Computed values

With DFT-r2SCAN, we obtain for Ba3ClI2P3Sr3 [Cm] an ε(0) of 14.1. Calculations on AlGa3O8Si [Cm] with DFT-PBEsol yield an ε(0) of 10.2. Calculations on LuTeH [P-6m2] with DFT-r2SCAN yield an ε(0) of 16.6. Calculations on Fr2CsK3Br6 [C2/m] with DFT-PBEsol yield an ε(0) of 5.8. Calculations on Cl2CuK [I-42d] (-1.5% biaxial strain in the (001) plane) with DFT-r2SCAN yield an ε(0) of 8.3. With r²SCAN+D4, we obtain for Al4S4TeSe [Imm2] an ε(0) of 7.0. With DFT-r2SCAN, we obtain for Ca2F2S [P-3m1] (+1.5% shear strain between [0001] and [1-100]) an ε(0) of 8.7. Calculations on CdMg3S8Zn4 [P3m1] with DFT-PBEsol yield an ε(0) of 8.3. With DFT-r2SCAN, we obtain for Cl2FLu [C2/c] (at 16 GPa) an ε(0) of 8.4. Calculations on BiLaO6Zr [P312] (on the lattice of LaZrSbO6) with DFT-r2SCAN yield an ε(0) of 18.7. With DFT-PBEsol, we obtain for BaCu2GeS3Se [P1] (remark: doubtful) an ε(0) of 12.7. Calculations on strontium thiogallate [I422] with r²SCAN+D3(BJ)-ATM yield an ε(0) of 9.3. Experimentally, SrGa2S4 (orthorhombic, Fddd) has a static permittivity of 14. With DFT-PBEsol, we obtain for AsBaHMg [P3m1] an ε(0) of 15.6. Calculations on Ag2La2SSe5Sr2 [C2/m] with DFT-PBEsol (remark: doubtful) yield an ε(0) of 16.7. Calculations on CaCdAsH [P63mc] (+0.5% uniaxial strain along [11-20]) with GAM (remark: doubtful) yield an ε(0) of 23.3. Calculations on zinc telluride with DFT-r2SCAN yield an ε(0) of 10.5. Measurements on it find a static permittivity of 10.1 (zincblende, single crystal).